DFT results

amorphous indium gallium zinc oxide with an atomic ratio of In:Ga:Zn = 4:2:3, In atom (with a share of the trapped electrons; neighbours O at 2.11, 2.19, 2.21 and 2.26 Å; nearest metal In at 2.83 Å; 3.32 Å from the defect) at interstitial H (charge -1; as a hydroxyl; nearest metals Ga at 2.4 Å, Zn at 2.6 Å, Zn at 2.8 Å, In at 2.9 Å and Ga at 3.0 Å) by HSE06 on r2SCAN geometries (remark: such values missed their lab check, which had only other elements; a learned potential made the glass; metals trap two of the electrons, and in HSE06 such forms are almost never as stable as charge +1) -> ¹¹⁵In quadrupole coupling C_Q (eQV_zz/h) -337 MHz, quadrupolar asymmetry 0.59
hydroxylated (0001) surface of α-Al2O3 with a bridging OH density of 15.3 nm⁻², reaction Ru(chd)(CO)3 → Ru(chd)(CO)2* + CO (neutral ligand's displacement; chd = 1,3-cyclohexadiene), 1.37 nm² surface cell by r2SCAN+rVV10 (remark: not checked against measurements; a higher saddle may lie on the way; a lower path may exist; the saddle may be that of another motion) -> Ea from the adsorbed state 1.96 eV, ΔETS with reactants at infinite separation as reference 1.19 eV, barrier for the back reaction of the adsorbed products 0.18 eV, energetic span of the reaction path, desorption included (largest rise from any state to a later one) 2.03 eV
missing oxygen atom in amorphous In-Ga oxide with an In-to-Ga atomic ratio of 3:1, sample mean, EF at the conduction-band edge, referenced to ½O2 by HSE06 (relaxed in HSE06) (remark: a learned potential made the glass; not checked against measurements) -> ΔEf of the most stable configuration among the sites, q = +2 1.34 eV, ΔEf of the most stable configuration among the sites, q = 0 2.29 eV
bixbyite In2O3 (Ia-3), Si on In's site next to interstitial O, charge +2, spin 1/2, on the In site with 6 O at a mean 2.19 Å, about C1 symmetry, nucleus: In with 6 O at 2.10 to 2.31 Å, 3.22 Å from the atom with the most spin by PBEsol on HSE06 geometries (remark: the isotropic part lacks core polarization) -> ¹¹⁵In isotropic hyperfine constant -24.5 MHz, ¹¹⁵In dipolar hyperfine coupling T (A∥ = A_iso + 2T) 2.40 MHz
Pt(CH2)(a) → Pt(a) + CH2(a) on the Si-terminated PtSi(011) slab (bulk axes b < a < c) by rev-vdW-DF2 (remark: this method missed its lab check; the saddle has no imaginary mode on a rigid slab) -> forward activation barrier from the adsorbed reactant 0.51 eV
dissociative electron attachment to gas-phase SbBr3 yielding Br⁻ and SbBr2 by ωB97M-V//ωB97X-D3(BJ) (remark: not checked against measurements) -> thermochemical threshold Eth(0 K) -0.59 eV
monoclinic In4Sr (C2/m), r²SCAN geometry, b < c < a setting by LAK -> ρλ product (constant mean free path, from the direction-averaged conductivity) 26.1 ×10⁻¹⁶ Ω m²
Si-precovered Mo(110) (10.7 Si per nm²) with adsorbed MoCl5, surface cell area 1.12 nm² by rev-vdW-DF2 (remark: an adsorbed state may be short-lived; it may split as it lands) -> shortest adsorbate-to-substrate Mo–Si bond distance 2.48 Å, shortest adsorbate-to-substrate Cl–Si bond distance 2.21 Å, maximum Mo-Cl bond length within the adsorbate 2.54 Å
free pair of neutral ruthenium and iodine atoms, lowest-energy state found, with respect to the isolated atoms by scalar-relativistic LDA (remark: not checked against measurements) -> two-body interaction energy at 1.4 Å separation 44.44 eV, two-body interaction energy at 1.5 Å separation 27.32 eV, two-body interaction energy at 1.6 Å separation 16.20 eV, two-body interaction energy at 1.8 Å separation 3.829 eV, two-body interaction energy at 2 Å separation -1.400 eV, two-body interaction energy at 2.2 Å separation -3.346 eV
gas-phase ion-pair formation e⁻ + nPrOH → nPr⁺ (rearranged) + OH⁻ + e⁻, parent molecule: 1-propanol by B2GP-PLYP-D3(BJ)//ωB97X-D3(BJ) (remark: not checked against measurements) -> thermochemical threshold Eth(0 K) 9.34 eV
O-site F in amorphous In-Ga mixed oxide ([In]:[Ga] = 1:5), site: O, original coordination: 3 Ga (1.80, 1.85, 1.95 Å), Fermi level: CBM, reference states: ½F2 and ½O2 by r2SCAN (remark: a learned potential made the glass; not checked against measurements; one site in one model) -> energy required to form the defect in charge state +1 -0.21 eV, energy required to form the defect in charge state -1 0.40 eV
gas-phase ion-pair formation e⁻ + MoCl4(OiPr) → MoCl4⁻ + OiPr⁺ (rearranged) + e⁻ by B2GP-PLYP-D3(BJ)//ωB97X-D3(BJ) (remark: not checked against measurements) -> thermochemical threshold Eth(0 K) 5.66 eV